Relaxed structures from a DFT study of the etch step (*N)2SiF2 + H2O(g) → (*N)SiF2(OH) + *NH (H2O breaking the Si-N back bond; once the site has reacted with 1 HF) on β-Si3N4(10-10) with 4.5 NH2 and 4.5 NH per nm²

They can include metastable forms, forms that only their symmetry keeps from distorting, and reference structures, such as a clean host or a free molecule. Many lattices were held, and may come from another functional. Learned potentials proposed many of the starting structures, and made any amorphous part.

A slab (2 F, 29 H, 53 N and 36 Si atoms), relaxed in r2SCAN+rVV10 with the first 48 atoms held:
120
Lattice="11.5584 0 0 -1.5723 11.451 0 0 0 22.5" pbc="T T F"
H 10.957 0.417 6
H 8.768 2.325 6
H 6.58 4.234 6
H 4.391 6.142 6
H 2.203 8.051 6
H 0.014 9.96 6
H 4.838 0.961 7.159
H 2.649 2.869 7.159
H 0.461 4.778 7.159
H 9.831 6.686 7.159
H 7.642 8.595 7.159
H 5.454 10.504 7.159
Si 10.872 0.317 7.477
Si 8.683 2.225 7.477
Si 6.495 4.134 7.477
Si 4.306 6.042 7.477
Si 2.118 7.951 7.477
Si -0.071 9.859 7.477
N 5.232 0.477 7.955
N 9.247 0.663 7.975
N 3.044 2.386 7.955
N 7.058 2.571 7.975
N 0.855 4.294 7.955
N 4.87 4.48 7.975
N 10.225 6.203 7.955
N 2.681 6.388 7.975
N 8.037 8.111 7.955
N 0.493 8.297 7.975
N 5.848 10.02 7.955
N 9.863 10.205 7.975
N 0.355 1.511 8.179
N 9.725 3.42 8.179
N 7.536 5.328 8.179
N 5.348 7.237 8.179
N 3.159 9.145 8.179
N 0.971 11.054 8.179
Si 1.998 1.187 8.629
Si -0.191 3.095 8.629
Si 9.18 5.003 8.629
Si 6.991 6.912 8.629
Si 4.803 8.82 8.629
Si 2.614 10.729 8.629
Si 6.138 1.516 8.997
Si 3.95 3.425 8.997
Si 1.761 5.333 8.997
Si -0.427 7.242 8.997
Si 8.943 9.15 8.997
Si 6.754 11.059 8.997
N 7.255 0.602 9.938
N 5.066 2.512 9.941
N 2.875 4.419 9.943
N 0.688 6.334 9.94
N 10.057 8.232 9.942
N 7.868 10.141 9.941
N 2.116 1.249 10.364
N -0.066 3.163 10.363
N 9.302 5.083 10.367
N 7.098 6.987 10.362
N 4.917 8.894 10.361
N 2.742 10.813 10.361
Si 3.268 0.379 11.314
Si 1.056 2.247 11.324
Si 10.418 4.151 11.317
Si 8.213 6.066 11.315
Si 6.045 7.99 11.326
Si 3.897 9.923 11.306
Si 7.404 0.76 11.657
Si 5.213 2.666 11.662
Si 3.011 4.56 11.666
Si 0.799 6.425 11.658
Si 10.132 8.351 11.661
Si 8.005 10.289 11.665
N 9.036 0.418 12.121
N 6.846 2.332 12.126
N 4.644 4.239 12.139
N 2.446 6.146 12.129
N 9.649 9.95 12.127
N 0.168 7.944 12.177
N 4.169 1.468 12.282
N 1.965 3.345 12.304
N -0.21 5.196 12.323
N 9.081 7.153 12.318
N 6.966 9.074 12.287
N 4.794 11.01 12.268
N 0.191 1.206 12.408
N 9.543 3.122 12.398
N 7.338 5.036 12.394
N 5.144 6.97 12.41
N 3.06 8.948 12.496
N 0.866 10.839 12.499
Si 10.114 1.544 12.868
Si 7.913 3.466 12.866
Si 5.712 5.388 12.872
Si 3.501 7.31 12.864
Si -0.814 11.068 12.887
H 0.27 4.646 13.029
H 2.342 2.893 13.129
H 9.5 6.665 13.103
H 4.364 1.147 13.222
H 0.13 7.913 13.197
H 7.251 8.684 13.177
H 4.946 10.716 13.223
Si 1.899 9.813 13.405
F 2.69 10.777 14.431
F 1.194 8.862 14.477
N 10.041 1.248 14.565
N 7.844 3.19 14.57
N 5.651 5.132 14.58
N 3.359 7.007 14.563
N -0.882 10.743 14.567
H 2.413 6.896 14.904
H 9.145 1.51 14.967
H 6.933 3.419 14.959
H 4.757 5.431 14.964
H 9.765 10.88 14.989
H 10.786 1.67 15.107
H 8.552 3.685 15.103
H 6.385 5.615 15.088
H 3.841 7.654 15.176
H -0.167 11.136 15.164

A slab (2 F, 29 H, 53 N and 36 Si atoms), relaxed in r2SCAN+rVV10 with the first 48 atoms held:
120
Lattice="11.5584 0 0 -1.5723 11.451 0 0 0 22.5" pbc="T T F"
H 10.96 0.42 6
H 8.77 2.33 6
H 6.58 4.23 6
H 4.39 6.14 6
H 2.2 8.05 6
H 0.01 9.96 6
H 4.84 0.96 7.16
H 2.65 2.87 7.16
H 0.46 4.78 7.16
H 9.83 6.69 7.16
H 7.64 8.6 7.16
H 5.45 10.5 7.16
Si 10.87 0.32 7.48
Si 8.68 2.23 7.48
Si 6.49 4.13 7.48
Si 4.31 6.04 7.48
Si 2.12 7.95 7.48
Si -0.07 9.86 7.48
N 5.23 0.48 7.96
N 9.25 0.66 7.98
N 3.04 2.39 7.96
N 7.06 2.57 7.98
N 0.86 4.29 7.96
N 4.87 4.48 7.98
N 10.23 6.2 7.96
N 2.68 6.39 7.98
N 8.04 8.11 7.96
N 0.49 8.3 7.98
N 5.85 10.02 7.96
N 9.86 10.21 7.98
N 0.35 1.51 8.18
N 9.72 3.42 8.18
N 7.54 5.33 8.18
N 5.35 7.24 8.18
N 3.16 9.15 8.18
N 0.97 11.05 8.18
Si 2 1.19 8.63
Si -0.19 3.1 8.63
Si 9.18 5 8.63
Si 6.99 6.91 8.63
Si 4.8 8.82 8.63
Si 2.61 10.73 8.63
Si 6.14 1.52 9
Si 3.95 3.42 9
Si 1.76 5.33 9
Si -0.43 7.24 9
Si 8.94 9.15 9
Si 6.75 11.06 9
N 7.254 0.605 9.941
N 5.069 2.514 9.944
N 2.88 4.418 9.943
N 0.689 6.314 9.929
N 10.04 8.23 9.939
N 7.865 10.143 9.944
N 2.121 1.255 10.369
N -0.061 3.179 10.367
N 9.305 5.089 10.366
N 7.104 6.995 10.368
N 4.913 8.898 10.367
N 2.733 10.81 10.367
Si 3.276 0.393 11.325
Si 1.067 2.267 11.328
Si 10.435 4.18 11.322
Si 8.24 6.089 11.321
Si 6.056 8.005 11.331
Si 3.903 9.936 11.317
H 0.829 8.714 11.546
Si 0.819 6.454 11.647
Si 7.417 0.777 11.658
Si 5.225 2.684 11.664
Si 3.025 4.579 11.661
Si 10.163 8.373 11.663
Si 8.024 10.307 11.664
N 0.251 8.029 12.034
N 9.052 0.441 12.115
N 6.864 2.356 12.121
N 4.662 4.261 12.132
N 2.469 6.173 12.106
N 9.673 9.977 12.122
N 4.183 1.484 12.285
N 1.974 3.372 12.297
N -0.216 5.265 12.314
N 9.145 7.165 12.309
N 6.984 9.091 12.285
N 4.804 11.027 12.271
N 0.207 1.23 12.419
N 9.567 3.155 12.416
N 7.361 5.072 12.415
N 5.158 6.996 12.432
N 3.053 8.97 12.514
N 0.881 10.843 12.516
Si 10.128 1.566 12.872
Si 7.93 3.491 12.872
Si 5.725 5.409 12.878
Si 3.508 7.326 12.876
Si -0.803 11.091 12.908
H 0.16 4.801 13.132
H 4.355 1.183 13.236
H 2.285 2.966 13.171
H 9.432 6.768 13.195
H 7.193 8.761 13.218
H 4.92 10.765 13.24
Si 1.908 9.832 13.464
F 1.2 8.892 14.522
F 2.716 10.813 14.457
N 10.039 1.262 14.567
N 7.849 3.203 14.574
N 5.647 5.133 14.583
N 3.35 7.009 14.569
N -0.874 10.797 14.589
H 2.393 6.969 14.898
H 9.139 1.523 14.96
H 6.934 3.432 14.956
H 4.742 5.409 14.959
H 9.781 10.946 15.02
H 10.777 1.687 15.117
H 8.552 3.695 15.115
H 6.364 5.622 15.108
H 3.865 7.628 15.187
H -0.138 11.152 15.185

A slab (2 F, 29 H, 53 N and 36 Si atoms), relaxed in r2SCAN+rVV10 with the first 48 atoms held:
120
Lattice="11.5584 0 0 -1.5723 11.451 0 0 0 22.5" pbc="T T F"
H 10.96 0.42 6
H 8.77 2.33 6
H 6.58 4.23 6
H 4.39 6.14 6
H 2.2 8.05 6
H 0.01 9.96 6
H 4.84 0.96 7.16
H 2.65 2.87 7.16
H 0.46 4.78 7.16
H 9.83 6.69 7.16
H 7.64 8.6 7.16
H 5.45 10.5 7.16
Si 10.87 0.32 7.48
Si 8.68 2.23 7.48
Si 6.49 4.13 7.48
Si 4.31 6.04 7.48
Si 2.12 7.95 7.48
Si -0.07 9.86 7.48
N 5.23 0.48 7.96
N 9.25 0.66 7.98
N 3.04 2.39 7.96
N 7.06 2.57 7.98
N 0.86 4.29 7.96
N 4.87 4.48 7.98
N 10.23 6.2 7.96
N 2.68 6.39 7.98
N 8.04 8.11 7.96
N 0.49 8.3 7.98
N 5.85 10.02 7.96
N 9.86 10.21 7.98
N 0.35 1.51 8.18
N 9.72 3.42 8.18
N 7.54 5.33 8.18
N 5.35 7.24 8.18
N 3.16 9.15 8.18
N 0.97 11.05 8.18
Si 2 1.19 8.63
Si -0.19 3.1 8.63
Si 9.18 5 8.63
Si 6.99 6.91 8.63
Si 4.8 8.82 8.63
Si 2.61 10.73 8.63
Si 6.14 1.52 9
Si 3.95 3.42 9
Si 1.76 5.33 9
Si -0.43 7.24 9
Si 8.94 9.15 9
Si 6.75 11.06 9
N 7.257 0.607 9.942
N 5.069 2.513 9.944
N 2.879 4.417 9.944
N 0.688 6.313 9.929
N 10.04 8.227 9.935
N 7.866 10.143 9.946
N 2.113 1.256 10.369
N -0.065 3.177 10.369
N 9.305 5.094 10.366
N 7.102 6.999 10.368
N 4.911 8.902 10.367
N 2.734 10.815 10.365
Si 3.275 0.398 11.321
Si 1.065 2.271 11.331
Si 10.434 4.185 11.322
Si 8.241 6.096 11.321
Si 6.058 8.012 11.331
Si 3.906 9.945 11.314
Si 0.819 6.455 11.648
H 0.841 8.722 11.58
Si 7.422 0.782 11.659
Si 5.226 2.687 11.663
Si 3.027 4.582 11.662
Si 10.169 8.381 11.655
Si 8.035 10.311 11.666
N 0.251 8.028 12.041
N 9.059 0.445 12.123
N 6.867 2.363 12.118
N 4.666 4.267 12.129
N 2.472 6.178 12.106
N 9.692 9.987 12.109
N 4.181 1.489 12.279
N 1.974 3.377 12.295
N -0.215 5.267 12.313
N 9.151 7.174 12.301
N 6.991 9.097 12.28
N 4.809 11.033 12.268
N 0.206 1.243 12.436
N 9.562 3.164 12.418
N 7.362 5.083 12.421
N 5.157 7.008 12.437
N 3.053 8.981 12.515
N 0.884 10.844 12.51
Si 10.124 1.579 12.878
Si 7.927 3.5 12.874
Si 5.724 5.419 12.879
Si 3.505 7.337 12.875
Si -0.798 11.114 12.922
H 0.151 4.807 13.138
H 2.239 2.998 13.196
H 9.393 6.815 13.214
H 7.12 8.823 13.245
H 4.278 1.243 13.256
H 4.865 10.818 13.254
Si 1.932 9.873 13.463
F 1.164 8.968 14.524
F 2.765 10.826 14.451
N 10.046 1.3 14.578
N 7.836 3.207 14.574
N 5.636 5.143 14.583
N 3.328 7.029 14.568
N -0.848 10.984 14.63
H 2.371 6.944 14.886
H 9.138 1.531 14.97
H 6.918 3.429 14.952
H 4.73 5.417 14.957
H -0.448 10.157 15.049
H 9.798 11.183 15.026
H 10.768 1.764 15.119
H 8.533 3.699 15.124
H 6.351 5.63 15.114
H 3.817 7.655 15.199

A slab (2 F, 31 H, 53 N, 1 O and 36 Si atoms), relaxed in r2SCAN+rVV10 with the first 48 atoms held:
123
Lattice="11.5584 0 0 -1.5723 11.451 0 0 0 22.5" pbc="T T F"
H 10.96 0.42 6
H 8.77 2.33 6
H 6.58 4.23 6
H 4.39 6.14 6
H 2.2 8.05 6
H 0.01 9.96 6
H 4.84 0.96 7.16
H 2.65 2.87 7.16
H 0.46 4.78 7.16
H 9.83 6.69 7.16
H 7.64 8.6 7.16
H 5.45 10.5 7.16
Si 10.87 0.32 7.48
Si 8.68 2.23 7.48
Si 6.49 4.13 7.48
Si 4.31 6.04 7.48
Si 2.12 7.95 7.48
Si -0.07 9.86 7.48
N 5.23 0.48 7.96
N 9.25 0.66 7.98
N 3.04 2.39 7.96
N 7.06 2.57 7.98
N 0.86 4.29 7.96
N 4.87 4.48 7.98
N 10.23 6.2 7.96
N 2.68 6.39 7.98
N 8.04 8.11 7.96
N 0.49 8.3 7.98
N 5.85 10.02 7.96
N 9.86 10.21 7.98
N 0.35 1.51 8.18
N 9.72 3.42 8.18
N 7.54 5.33 8.18
N 5.35 7.24 8.18
N 3.16 9.15 8.18
N 0.97 11.05 8.18
Si 2 1.19 8.63
Si -0.19 3.1 8.63
Si 9.18 5 8.63
Si 6.99 6.91 8.63
Si 4.8 8.82 8.63
Si 2.61 10.73 8.63
Si 6.14 1.52 9
Si 3.95 3.42 9
Si 1.76 5.33 9
Si -0.43 7.24 9
Si 8.94 9.15 9
Si 6.75 11.06 9
N 7.259 0.604 9.943
N 5.072 2.511 9.945
N 2.879 4.415 9.946
N 0.688 6.314 9.929
N 10.041 8.23 9.936
N 7.869 10.144 9.947
N 2.099 1.253 10.363
N -0.07 3.181 10.366
N 9.3 5.096 10.366
N 7.1 7.004 10.368
N 4.908 8.908 10.367
N 2.735 10.827 10.364
Si 3.275 0.409 11.313
Si 1.068 2.282 11.327
Si 10.432 4.189 11.32
Si 8.237 6.098 11.322
Si 6.054 8.015 11.333
Si 3.906 9.953 11.315
Si 0.82 6.452 11.648
H 0.841 8.718 11.57
Si 7.421 0.784 11.66
Si 5.221 2.686 11.668
Si 3.022 4.575 11.669
Si 10.17 8.375 11.656
Si 8.031 10.311 11.667
N 0.253 8.028 12.038
N 9.06 0.445 12.128
N 6.868 2.365 12.113
N 4.664 4.266 12.139
N 2.47 6.177 12.108
N 9.689 9.981 12.12
N 4.177 1.488 12.276
N 1.972 3.374 12.297
N -0.218 5.269 12.315
N 9.153 7.171 12.299
N 6.992 9.097 12.275
N 4.814 11.034 12.267
N 0.201 1.248 12.425
N 9.561 3.168 12.415
N 7.357 5.086 12.421
N 5.151 7.013 12.438
N 3.047 8.988 12.514
N 0.88 10.852 12.499
Si 10.122 1.586 12.871
Si 7.923 3.502 12.871
Si 5.72 5.422 12.882
Si 3.499 7.341 12.874
Si -0.799 11.121 12.884
H 0.15 4.805 13.137
H 3.889 1.541 13.248
H 2.145 3.046 13.246
H 9.381 6.819 13.219
H 7.016 8.912 13.268
H 4.707 10.956 13.269
Si 1.924 9.881 13.457
F 1.135 8.985 14.514
F 2.753 10.817 14.467
N 10.058 1.316 14.579
N 7.833 3.207 14.571
N 5.637 5.153 14.589
N 3.316 7.038 14.566
N -0.823 11.043 14.62
H 1.852 1.057 14.937
H 6.914 3.431 14.947
H 2.363 6.905 14.879
H 9.135 1.514 14.959
O 2.383 1.895 14.955
H 4.731 5.431 14.962
H -0.501 10.174 15.027
H 9.817 11.287 14.99
H 10.736 1.866 15.099
H 8.527 3.701 15.122
H 6.353 5.643 15.114
H 3.781 7.672 15.206
H 3.098 1.722 15.574

A slab (2 F, 31 H, 53 N, 1 O and 36 Si atoms), relaxed in r2SCAN+rVV10 with the first 48 atoms held:
123
Lattice="11.5584 0 0 -1.5723 11.451 0 0 0 22.5" pbc="T T F"
H 10.96 0.42 6
H 8.77 2.33 6
H 6.58 4.23 6
H 4.39 6.14 6
H 2.2 8.05 6
H 0.01 9.96 6
H 4.84 0.96 7.16
H 2.65 2.87 7.16
H 0.46 4.78 7.16
H 9.83 6.69 7.16
H 7.64 8.6 7.16
H 5.45 10.5 7.16
Si 10.87 0.32 7.48
Si 8.68 2.23 7.48
Si 6.49 4.13 7.48
Si 4.31 6.04 7.48
Si 2.12 7.95 7.48
Si -0.07 9.86 7.48
N 5.23 0.48 7.96
N 9.25 0.66 7.98
N 3.04 2.39 7.96
N 7.06 2.57 7.98
N 0.86 4.29 7.96
N 4.87 4.48 7.98
N 10.23 6.2 7.96
N 2.68 6.39 7.98
N 8.04 8.11 7.96
N 0.49 8.3 7.98
N 5.85 10.02 7.96
N 9.86 10.21 7.98
N 0.35 1.51 8.18
N 9.72 3.42 8.18
N 7.54 5.33 8.18
N 5.35 7.24 8.18
N 3.16 9.15 8.18
N 0.97 11.05 8.18
Si 2 1.19 8.63
Si -0.19 3.1 8.63
Si 9.18 5 8.63
Si 6.99 6.91 8.63
Si 4.8 8.82 8.63
Si 2.61 10.73 8.63
Si 6.14 1.52 9
Si 3.95 3.42 9
Si 1.76 5.33 9
Si -0.43 7.24 9
Si 8.94 9.15 9
Si 6.75 11.06 9
N 7.258 0.611 9.941
N 5.07 2.514 9.939
N 2.88 4.418 9.939
N 0.682 6.317 9.935
N 10.044 8.233 9.946
N 7.855 10.135 9.951
N 2.15 1.325 10.336
N -0.057 3.186 10.361
N 9.305 5.081 10.364
N 7.101 6.978 10.368
N 4.879 8.861 10.39
N 2.775 10.788 10.375
Si 3.275 0.395 11.258
Si 1.072 2.275 11.312
Si 10.426 4.164 11.316
Si 8.227 6.061 11.319
Si 6.032 7.958 11.334
Si 3.9 9.915 11.377
Si 7.396 0.768 11.662
Si 5.204 2.654 11.663
Si 3.015 4.563 11.654
Si 0.796 6.441 11.657
Si 10.141 8.351 11.676
H 0.822 8.702 11.746
Si 7.976 10.27 11.679
N 9.02 0.406 12.143
N 6.843 2.338 12.119
N 4.643 4.226 12.138
N 2.459 6.168 12.066
N 0.209 7.985 12.129
N 9.597 9.928 12.17
N 0.7 10.814 12.162
N 4.172 1.444 12.265
N 1.964 3.364 12.313
N -0.227 5.237 12.321
N 9.115 7.141 12.317
N 6.925 9.061 12.309
N 4.816 11.006 12.33
N 0.177 1.222 12.366
N 9.555 3.123 12.391
N 7.363 5.028 12.406
N 5.175 6.92 12.432
N 3.191 8.945 12.716
H 1.197 10.098 12.67
Si -0.845 11.095 12.81
Si 10.111 1.544 12.852
Si 7.926 3.452 12.868
Si 5.734 5.343 12.881
Si 3.537 7.227 12.885
H 5.327 10.496 13.046
H 2.351 2.903 13.129
H 0.181 4.747 13.109
H 4.399 1.049 13.173
H 9.467 6.704 13.161
H 7.254 8.646 13.173
Si 2.938 9.624 14.287
N 10.145 1.226 14.549
N 3.367 6.746 14.533
N -0.562 10.931 14.521
O 2.487 11.165 14.482
N 7.895 3.124 14.559
N 5.7 5.02 14.575
H 1.519 11.297 14.593
H -0.296 9.985 14.787
H 2.419 6.629 14.863
H 9.242 1.341 14.996
H 6.993 3.321 14.98
H 4.785 5.178 14.98
F 1.748 8.843 15.024
H 10.83 1.772 15.062
H 8.62 3.578 15.102
H 6.397 5.512 15.122
H -1.368 11.197 15.079
F 4.257 9.459 15.162
H 3.924 7.191 15.251

A slab (2 F, 31 H, 53 N, 1 O and 36 Si atoms), relaxed in r2SCAN+rVV10 with the first 48 atoms held:
123
Lattice="11.5584 0 0 -1.5723 11.451 0 0 0 22.5" pbc="T T F"
H 10.96 0.42 6
H 8.77 2.33 6
H 6.58 4.23 6
H 4.39 6.14 6
H 2.2 8.05 6
H 0.01 9.96 6
H 4.84 0.96 7.16
H 2.65 2.87 7.16
H 0.46 4.78 7.16
H 9.83 6.69 7.16
H 7.64 8.6 7.16
H 5.45 10.5 7.16
Si 10.87 0.32 7.48
Si 8.68 2.23 7.48
Si 6.49 4.13 7.48
Si 4.31 6.04 7.48
Si 2.12 7.95 7.48
Si -0.07 9.86 7.48
N 5.23 0.48 7.96
N 9.25 0.66 7.98
N 3.04 2.39 7.96
N 7.06 2.57 7.98
N 0.86 4.29 7.96
N 4.87 4.48 7.98
N 10.23 6.2 7.96
N 2.68 6.39 7.98
N 8.04 8.11 7.96
N 0.49 8.3 7.98
N 5.85 10.02 7.96
N 9.86 10.21 7.98
N 0.35 1.51 8.18
N 9.72 3.42 8.18
N 7.54 5.33 8.18
N 5.35 7.24 8.18
N 3.16 9.15 8.18
N 0.97 11.05 8.18
Si 2 1.19 8.63
Si -0.19 3.1 8.63
Si 9.18 5 8.63
Si 6.99 6.91 8.63
Si 4.8 8.82 8.63
Si 2.61 10.73 8.63
Si 6.14 1.52 9
Si 3.95 3.42 9
Si 1.76 5.33 9
Si -0.43 7.24 9
Si 8.94 9.15 9
Si 6.75 11.06 9
N 7.258 0.604 9.942
N 5.071 2.51 9.945
N 2.879 4.415 9.946
N 0.688 6.314 9.93
N 10.041 8.23 9.936
N 7.869 10.144 9.947
N 2.099 1.253 10.363
N -0.071 3.18 10.366
N 9.3 5.095 10.367
N 7.1 7.003 10.369
N 4.909 8.907 10.367
N 2.736 10.827 10.364
Si 3.275 0.409 11.313
Si 1.067 2.281 11.327
Si 10.431 4.188 11.32
Si 8.236 6.097 11.323
Si 6.054 8.014 11.333
Si 3.906 9.952 11.315
Si 0.819 6.452 11.649
H 0.839 8.718 11.574
Si 7.421 0.784 11.659
Si 5.221 2.685 11.668
Si 3.021 4.575 11.669
Si 10.168 8.374 11.656
Si 8.031 10.311 11.666
N 0.251 8.026 12.04
N 9.059 0.444 12.127
N 6.868 2.365 12.113
N 4.663 4.265 12.138
N 2.47 6.176 12.11
N 9.688 9.98 12.121
N 4.177 1.488 12.276
N 1.971 3.374 12.296
N -0.22 5.268 12.317
N 9.151 7.17 12.303
N 6.993 9.095 12.276
N 4.814 11.033 12.266
N 0.202 1.246 12.426
N 9.561 3.166 12.416
N 7.356 5.084 12.422
N 5.152 7.011 12.439
N 3.047 8.988 12.513
N 0.88 10.851 12.499
Si 10.122 1.584 12.871
Si 7.923 3.501 12.872
Si 5.719 5.42 12.882
Si 3.499 7.341 12.876
Si -0.799 11.12 12.885
H 0.157 4.8 13.132
H 3.891 1.539 13.249
H 2.141 3.047 13.247
H 9.416 6.791 13.202
H 7.046 8.889 13.264
H 4.718 10.946 13.268
Si 1.926 9.882 13.457
F 1.137 8.984 14.513
F 2.754 10.818 14.465
N 10.058 1.311 14.578
N 7.835 3.208 14.573
N 5.631 5.145 14.588
N 3.319 7.042 14.569
N -0.819 11.04 14.621
H 1.847 1.066 14.939
H 2.365 6.921 14.886
H 9.134 1.503 14.959
O 2.359 1.915 14.95
H 6.918 3.44 14.951
H 4.719 5.411 14.955
H -0.494 10.171 15.027
H 9.821 11.28 14.994
H 10.734 1.861 15.101
H 8.535 3.698 15.12
H 6.335 5.648 15.119
H 3.79 7.676 15.204
H 3.063 1.776 15.591

A slab (2 F, 31 H, 53 N, 1 O and 36 Si atoms), relaxed in r2SCAN+rVV10 with the first 48 atoms held:
123
Lattice="11.5584 0 0 -1.5723 11.451 0 0 0 22.5" pbc="T T F"
H 10.96 0.42 6
H 8.77 2.33 6
H 6.58 4.23 6
H 4.39 6.14 6
H 2.2 8.05 6
H 0.01 9.96 6
H 4.84 0.96 7.16
H 2.65 2.87 7.16
H 0.46 4.78 7.16
H 9.83 6.69 7.16
H 7.64 8.6 7.16
H 5.45 10.5 7.16
Si 10.87 0.32 7.48
Si 8.68 2.23 7.48
Si 6.49 4.13 7.48
Si 4.31 6.04 7.48
Si 2.12 7.95 7.48
Si -0.07 9.86 7.48
N 5.23 0.48 7.96
N 9.25 0.66 7.98
N 3.04 2.39 7.96
N 7.06 2.57 7.98
N 0.86 4.29 7.96
N 4.87 4.48 7.98
N 10.23 6.2 7.96
N 2.68 6.39 7.98
N 8.04 8.11 7.96
N 0.49 8.3 7.98
N 5.85 10.02 7.96
N 9.86 10.21 7.98
N 0.35 1.51 8.18
N 9.72 3.42 8.18
N 7.54 5.33 8.18
N 5.35 7.24 8.18
N 3.16 9.15 8.18
N 0.97 11.05 8.18
Si 2 1.19 8.63
Si -0.19 3.1 8.63
Si 9.18 5 8.63
Si 6.99 6.91 8.63
Si 4.8 8.82 8.63
Si 2.61 10.73 8.63
Si 6.14 1.52 9
Si 3.95 3.42 9
Si 1.76 5.33 9
Si -0.43 7.24 9
Si 8.94 9.15 9
Si 6.75 11.06 9
N 7.254 0.605 9.942
N 5.067 2.511 9.945
N 2.877 4.416 9.947
N 0.687 6.311 9.932
N 10.039 8.227 9.933
N 7.869 10.149 9.942
N 2.106 1.248 10.367
N -0.07 3.169 10.369
N 9.304 5.087 10.367
N 7.108 7 10.37
N 4.919 8.91 10.368
N 2.729 10.812 10.362
Si 3.261 0.383 11.32
Si 1.055 2.256 11.332
Si 10.424 4.166 11.322
Si 8.23 6.075 11.316
Si 6.043 8.001 11.329
Si 3.891 9.935 11.314
H 0.83 8.705 11.611
Si 7.406 0.764 11.663
Si 5.214 2.671 11.668
Si 3.016 4.571 11.67
Si 0.812 6.439 11.654
Si 10.164 8.368 11.651
Si 8.021 10.3 11.665
N 9.041 0.425 12.125
N 6.852 2.342 12.129
N 4.651 4.246 12.141
N 2.456 6.161 12.128
N 0.233 8.005 12.053
N 9.673 9.965 12.11
N 4.174 1.466 12.278
N 1.96 3.363 12.297
N -0.237 5.257 12.319
N 9.131 7.164 12.32
N 7.018 9.044 12.334
N 4.821 10.993 12.269
N 0.19 1.222 12.428
N 9.548 3.142 12.408
N 7.345 5.061 12.401
N 5.134 6.983 12.4
N 3.027 8.968 12.495
N 0.866 10.824 12.499
Si 10.111 1.56 12.877
Si 7.913 3.484 12.873
Si 5.71 5.408 12.875
Si 3.497 7.332 12.886
H 7.635 8.418 12.863
Si -0.81 11.094 12.919
H 0.151 4.786 13.128
H 9.537 6.692 13.121
H 2.23 2.983 13.197
H 4.269 1.223 13.256
H 4.858 10.771 13.26
Si 1.929 9.868 13.464
H 6.13 9.303 13.959
F 2.736 10.848 14.435
F 1.161 8.959 14.521
N 10.027 1.288 14.577
N 7.835 3.215 14.576
N 5.644 5.157 14.581
N 3.388 7.075 14.583
N -0.863 10.967 14.626
O 5.6 9.373 14.788
H 9.125 1.558 14.964
H 6.92 3.454 14.955
H 4.739 5.445 14.952
H 2.454 7.044 14.971
H 9.782 11.152 15.026
H 10.762 1.733 15.116
H 8.535 3.721 15.109
H 6.348 5.688 15.084
H 3.958 7.724 15.122
H -0.442 10.154 15.052
H 6.097 9.975 15.35

A slab (2 F, 31 H, 53 N, 1 O and 36 Si atoms), relaxed in r2SCAN+rVV10 with the first 48 atoms held:
123
Lattice="11.5584 0 0 -1.5723 11.451 0 0 0 22.5" pbc="T T F"
H 10.96 0.42 6
H 8.77 2.33 6
H 6.58 4.23 6
H 4.39 6.14 6
H 2.2 8.05 6
H 0.01 9.96 6
H 4.84 0.96 7.16
H 2.65 2.87 7.16
H 0.46 4.78 7.16
H 9.83 6.69 7.16
H 7.64 8.6 7.16
H 5.45 10.5 7.16
Si 10.87 0.32 7.48
Si 8.68 2.23 7.48
Si 6.49 4.13 7.48
Si 4.31 6.04 7.48
Si 2.12 7.95 7.48
Si -0.07 9.86 7.48
N 5.23 0.48 7.96
N 9.25 0.66 7.98
N 3.04 2.39 7.96
N 7.06 2.57 7.98
N 0.86 4.29 7.96
N 4.87 4.48 7.98
N 10.23 6.2 7.96
N 2.68 6.39 7.98
N 8.04 8.11 7.96
N 0.49 8.3 7.98
N 5.85 10.02 7.96
N 9.86 10.21 7.98
N 0.35 1.51 8.18
N 9.72 3.42 8.18
N 7.54 5.33 8.18
N 5.35 7.24 8.18
N 3.16 9.15 8.18
N 0.97 11.05 8.18
Si 2 1.19 8.63
Si -0.19 3.1 8.63
Si 9.18 5 8.63
Si 6.99 6.91 8.63
Si 4.8 8.82 8.63
Si 2.61 10.73 8.63
Si 6.14 1.52 9
Si 3.95 3.42 9
Si 1.76 5.33 9
Si -0.43 7.24 9
Si 8.94 9.15 9
Si 6.75 11.06 9
N 7.259 0.604 9.942
N 5.072 2.511 9.945
N 2.879 4.415 9.946
N 0.688 6.314 9.93
N 10.04 8.229 9.936
N 7.869 10.144 9.947
N 2.1 1.253 10.363
N -0.071 3.18 10.366
N 9.3 5.095 10.366
N 7.1 7.002 10.368
N 4.909 8.907 10.368
N 2.735 10.826 10.364
Si 3.275 0.409 11.312
Si 1.068 2.282 11.327
Si 10.432 4.188 11.32
Si 8.237 6.097 11.322
Si 6.054 8.014 11.333
Si 3.906 9.953 11.315
Si 0.82 6.452 11.649
H 0.841 8.718 11.573
Si 7.421 0.785 11.659
Si 5.222 2.686 11.668
Si 3.022 4.575 11.668
Si 10.17 8.375 11.656
Si 8.031 10.311 11.666
N 0.253 8.027 12.04
N 9.06 0.445 12.126
N 6.869 2.366 12.114
N 4.664 4.266 12.137
N 2.471 6.177 12.109
N 9.689 9.98 12.121
N 4.178 1.488 12.276
N 1.972 3.375 12.296
N -0.218 5.268 12.315
N 9.152 7.171 12.3
N 6.993 9.096 12.275
N 4.814 11.034 12.267
N 0.202 1.247 12.425
N 9.562 3.167 12.417
N 7.358 5.086 12.423
N 5.153 7.012 12.44
N 3.047 8.988 12.514
N 0.88 10.852 12.499
Si 10.123 1.584 12.871
Si 7.925 3.502 12.873
Si 5.72 5.421 12.881
Si 3.499 7.341 12.876
Si -0.799 11.12 12.885
H 0.153 4.803 13.135
H 2.14 3.048 13.247
H 9.384 6.815 13.217
H 3.903 1.532 13.252
H 7.034 8.902 13.266
H 4.708 10.957 13.268
Si 1.925 9.881 13.457
F 1.136 8.984 14.513
F 2.752 10.818 14.466
N 10.057 1.309 14.578
N 7.838 3.212 14.575
N 5.632 5.147 14.588
N 3.318 7.042 14.569
N -0.821 11.04 14.62
H 1.832 1.071 14.941
H 2.364 6.924 14.885
H 9.135 1.508 14.958
O 2.333 1.927 14.955
H 6.923 3.449 14.953
H 4.719 5.413 14.953
H -0.492 10.172 15.025
H 9.817 11.275 14.992
H 10.737 1.856 15.099
H 8.541 3.702 15.118
H 6.334 5.655 15.117
H 3.789 7.676 15.204
H 3.025 1.804 15.611
